At the scalar-relativistic r²SCAN level, an isolated pair of neutral B and F atoms (lowest electronic state found, spin-unrestricted) shows an expectation value of S² at a separation of 0.6 Å of 0.00, an expectation value of S² at a separation of 0.7 Å of 0.00, an expectation value of S² at a separation of 0.8 Å of 0.00, an expectation value of S² at a separation of 0.9 Å of 0.00, an expectation value of S² at a separation of 1 Å of 0.00 and an expectation value of S² at a separation of 1.1 Å of 0.00.
According to HSE06 on r²SCAN geometries, an In atom (bonded to 6 O; to 5 O without the defect; 2.68 Å from the defect) at interstitial H (charge +1; as a hydroxyl; nearest metals In at 2.6 Å, In at 2.6 Å, In at 2.7 Å, Ga at 2.8 Å and Ga at 2.8 Å) in low-density non-crystalline InGaZnO4 (mass density 5.53 g/cm³) (remark: such values missed their lab check, which had only other elements; a learned potential made the glass; includes a lasting rearrangement of the glass) has a ¹¹⁵In nuclear quadrupole coupling constant (C_Q) of -250 MHz.